Q: What does DFT (r2SCAN) give for SrTaF7 (space group P21/m)?
A: The electron DOS mass mde is 19 m_e, the effective density of states in the conduction band at 300 K is 2.1e+21 per cm³, the energy difference between the first and second conduction bands is 0.00 eV, the hole effective mass mh* is 5.8 m_e, the density-of-states mass md* for holes is 5.7 m_e and the valence band effective density of states Nv at 300 K is 3.4e+20 per cm³.

Q: What does DFT (r2SCAN) give for Au₂In₃Al (space group P-4m2, no. 115)?
A: The Fermi-level DOS including spin-orbit effects is 0.32 per eV per atom.